DFT results

zirconium sulfide (ZrS₃) (P2₁/m)
functional: PBE+D3(BJ)
average distance between Zr and its 8 nearest neighbours: 2.625 Å